A substitutional palladium dopant (Pd_Si) in c-Si (charge -1, spin 1/2, about C1 symmetry, nucleus: Si with 4 Si at 2.34 to 2.36 Å, 3.88 Å from the atom with the most spin) was studied in DFT-HSE06 (remark: not the lowest state that a search found; the ground state is unsure), where its spin density integrated over the atom's Voronoi cell equals 0.042 electrons, its local s-channel spin population (PAW-sphere projection) equals 0.003 electrons, its p-orbital spin population in the atom's PAW sphere equals 0.009 electrons and its d-orbital spin population in the atom's PAW sphere equals 0.003 electrons.